Calculated properties

[HSE06 hybrid DFT] PbSe2 in Pnnm: calculated band gap = 0.96 eV
[HSE06 hybrid DFT] trigonal TaNb2SiC4 in P3m1, #156: calculated band gap = 0.00 eV
[GGA-PBEsol] tetragonal ordered KMg0.5Cd0.5As in P-4m2, #115: calculated band gap = 0.54 eV
[HSE06 hybrid DFT] trigonal In4NAs2P in P3m1, #156: calculated band gap = 0.00 eV
[r2SCAN meta-GGA] Pb7Si in P-43m: calculated band gap = 0.00 eV
[GLLB-SC] MgO in Fm-3m, +1.6% uniaxial strain along [110], other dimensions held: calculated band gap = 8.05 eV; vs experimental value: unstrained MgO (rocksalt, Fm-3m): band gap 7.77 eV (300 K)
[HSE06 hybrid DFT] monoclinic ordered K0.75Na0.25CN in Pm, #6: calculated band gap = 6.91 eV
[HISS] monoclinic PtSeSO8 in Cm, #8: calculated band gap = 4.62 eV
[HSE06 hybrid DFT] tetragonal NaAgTe in P4/nmm, #129: calculated band gap = 1.23 eV
[GW (G0W0@HSE06)] orthorhombic B5N3PAs in Imm2, #44, under an applied pressure of 8 GPa: calculated band gap = 1.51 eV
[HISS] ScSnIO6 in P312: calculated band gap = 2.63 eV
[GW (G0W0@r2SCAN)] orthorhombic AgZn2AlSe2S2 in Fmm2, #42: calculated band gap = 2.79 eV
[HSE06 hybrid DFT] K4ZnSb2 in R-3m: calculated band gap = 1.49 eV
[HSE06+D3] SbSeCl in C2/m, +1% biaxial strain in the (100) plane: calculated band gap = 1.49 eV
[GGA-PBEsol] trigonal In5AlP4As2 in P3m1, #156: calculated band gap = 0.44 eV
[evGW@r2SCAN] monoclinic ordered In0.2Ga0.4Al0.4Sb in Cm, #8: calculated band gap = 1.29 eV
[HSE06+D3(BJ)] GeBiTe2Se in C2: calculated band gap = 0.80 eV
[HSE06 hybrid DFT] trigonal KGeO6I in P312, #149, +2.4% [1-100] uniaxial strain, lateral dimensions fixed: calculated band gap = 4.52 eV
[r2SCAN meta-GGA] tetragonal Sr2MnO2Cl2 in I4/mmm, #139 (remark: doubtful: the gap is so narrow that the bands may be crossed or inverted): calculated band gap = 0.06 eV
[GGA-PBEsol] cubic NaBaHgSb in F-43m, #216, same cell size and shape as NaCaHgSb: calculated band gap = 0.57 eV
[Hartree-Fock] zinc-blende BeTe: calculated band gap = 8.11 eV; vs experimental value: band gap 2.8 eV (indirect)
[B1WC] trigonal ZnHfN2 in P3m1, #156, under an applied pressure of 15 GPa: calculated band gap = 3.39 eV
[PBEsol+SOC] tetragonal LuTiAl6 in P4/mmm, #123: calculated band gap = 0.00 eV
[HSE06 hybrid DFT] tetragonal SnGeSi4 in I-4m2, #119, (001) biaxial strain, ε = -2.25%: calculated band gap = 0.66 eV
[GGA-PBEsol] tetragonal Ca2AuCu in P4/mmm, #123: calculated band gap = 0.00 eV
[r2SCAN meta-GGA] hexagonal MoRuGe in P-6m2, #187: calculated band gap = 0.00 eV
[r2SCAN meta-GGA] hexagonal MoN2 in P-6m2, #187, (0001) biaxial strain, ε = -2%: calculated band gap = 1.05 eV
[HSE06 hybrid DFT] Cd2Ge2AsP3 in C2, +1% uniaxial strain along [100]: calculated band gap = 1.33 eV
[r2SCAN0] tetragonal LiBSe2 in I-42d, #122: calculated band gap = 3.74 eV
[HSE06 hybrid DFT] SrF2 in P-62m, on the lattice of BaF2: calculated band gap = 7.93 eV
[HSE06 hybrid DFT] Ca3Sc2O6 in I4/mmm, on the lattice of Ca3Al2O6: calculated band gap = 4.58 eV
[HSE06 hybrid DFT] Y2SiS in P4/mmm, on the lattice of Y2SiSe: calculated band gap = 0.00 eV